DFT results

With r²SCAN + spin-orbit coupling, we obtain for YNi<sub>4</sub>Cu [P-6m2] an orbital magnetic moment of yttrium with spins along c of -0.002 Bohr magnetons and an orbital contribution to the Y magnetic moment with spins oriented along the a axis of -0.003 Bohr magnetons.
With r²SCAN + spin-orbit coupling, we obtain for Mn5Co6Sb [Immm] an orbital magnetic moment of antimony with spins along the b axis of 0.005 Bohr magnetons and an orbital magnetic moment of antimony with spins along c of 0.004 Bohr magnetons.
With r²SCAN + spin-orbit coupling, we obtain for VFe<sub>2</sub>AlB<sub>4</sub> [Pmmm] an orbital magnetic moment of iron with spins along c of 0.011 Bohr magnetons and an orbital magnetic moment of iron with spins along the b axis of 0.015 Bohr magnetons.
Calculations on CrRh<sub>2</sub>Ir [Ama2] with r²SCAN + spin-orbit coupling yield an orbital moment per Cr atom for M ∥ [1 0.19 0] of 0.035 Bohr magnetons, an orbital moment per Ir atom for M ∥ [1 0.19 0] of 0.041 Bohr magnetons and an orbital magnetic moment of iridium with spins along c of 0.026 Bohr magnetons.
With r²SCAN + spin-orbit coupling, we obtain for La<sub>2</sub>Co<sub>3</sub> [Fdd2] an orbital magnetic moment of lanthanum with spins along c of -0.014 Bohr magnetons and an orbital magnetic moment of lanthanum with spins along the b axis of -0.020 Bohr magnetons.
With r²SCAN + spin-orbit coupling, we obtain for Y2CrIr3 [R-3m] an orbital magnetic moment of chromium with spins along c of -0.023 Bohr magnetons and an orbital contribution to the Y magnetic moment with spins oriented along the a axis of -0.014 Bohr magnetons.
With r²SCAN + spin-orbit coupling, we obtain for CuAu-I-type MnPd an orbital magnetic moment of manganese with spins along c of 0.011 Bohr magnetons and an orbital contribution to the Mn magnetic moment with spins oriented along the a axis of 0.009 Bohr magnetons.
Calculations on Cr<sub>2</sub>GeTe<sub>6</sub> [P-31m] with r²SCAN + spin-orbit coupling yield an orbital magnetic moment of chromium with spins along c of 0.020 Bohr magnetons, an orbital magnetic moment of germanium with spins along c of -0.003 Bohr magnetons, an orbital magnetic moment of tellurium with spins along c of 0.023 Bohr magnetons, an orbital moment μ<sub>L</sub> of Cr with magnetisation parallel to [1 −1 0] of 0.004 Bohr magnetons, an orbital moment μ<sub>L</sub> of Ge with magnetisation parallel to [1 −1 0] of -0.001 Bohr magnetons and an orbital moment μ<sub>L</sub> of Te with magnetisation parallel to [1 −1 0] of 0.018 Bohr magnetons.